Calculated properties

At the binary-encounter-Bethe (BEB) theory on G0W0 levels//ωB97X-D3(BJ) level, gaseous CrF2 (name: chromium difluoride) (remark: not checked against measurements) shows an electron-impact total ionization cross section (TICS) at 12 eV of 0.0973 Å², an electron-impact total ionization cross section (TICS) at 15 eV of 0.425 Å², an electron-impact total ionization cross section (TICS) at 20 eV of 1.63 Å², an electron-impact total ionization cross section (TICS) at 30 eV of 3.41 Å², an electron-impact total ionization cross section (TICS) at 50 eV of 5.18 Å² and an electron-impact total ionization cross section (TICS) at 70 eV of 5.94 Å².
According to binary-encounter-Bethe (BEB) theory on G0W0 levels//ωB97X-D3(BJ), gaseous InF2(NH2) (name: amidodifluoroindium) (remark: not checked against measurements) has an electron-impact total ionization cross section (TICS) at 12 eV of 0.0997 Å², an electron-impact total ionization cross section (TICS) at 15 eV of 0.595 Å², an electron-impact total ionization cross section (TICS) at 20 eV of 2.19 Å², an electron-impact total ionization cross section (TICS) at 30 eV of 4.75 Å², an electron-impact total ionization cross section (TICS) at 50 eV of 7.60 Å² and an electron-impact total ionization cross section (TICS) at 70 eV of 8.67 Å².